Calculated properties

We ran r²SCAN on Al₃TiSc₁₂ [P4/mmm, #123] and found that its magnetization M is 0.2 μB/atom.
We ran r2SCAN+U on CrMnLa₂O₆ [P-1, #2] and found that its magnetization M is 0.0 μB/atom.
When Ta₄PdS₈ [P6₃/mmc, #194] is calculated with r²SCAN, the magnetization M is 0.1 μB/atom.
When Ti₂CeSr₂O₇ [I4/mmm, #139] is calculated with r2SCAN+U, the magnetization M is 0.0 μB/atom.
We ran r2SCAN+rVV10 on U₂PaK₃As₆ [C2/m, #12] and found that its magnetization M is 0.0 μB/atom.
We ran r²SCAN on CuKRbF₆ [P312, #149] and found that its magnetization M is 0.1 μB/atom.
When SnZn₃La₂ [Fmmm, #69] is calculated with r²SCAN, the magnetization M is 0.1 μB/atom.
We ran r2SCAN+rVV10 on C₆H₁₀Cl₄CuN₈ [P2₁/c, #14] and found that its magnetization M is 0.0 μB/atom.